When the Si–Si complex (Si_Hf–Si_Hf) in m-HfO2 (ground-state structure at each charge state q) is calculated with HSE06 (remark: the supercell may bias an open shell's anisotropy; not checked against measurements), the Fermi level above EV at which the stable charge state changes between +1 and 0, for a hydrostatic volume change of -1.5% is 0.894 eV, the Fermi level above EV at which the stable charge state changes between +1 and 0, for a hydrostatic volume change of +1.5% is 0.943 eV, the (+1/0) charge transition level above the VBM at +2% biaxial strain in the (001) plane is 1.012 eV, the thermodynamic transition level ε(+1/0) relative to the valence band maximum, uniaxial stress along [100] giving -1% strain is 0.927 eV and the thermodynamic transition level ε(+1/0) relative to the valence band maximum, uniaxial stress along [100] giving +1% strain is 0.884 eV.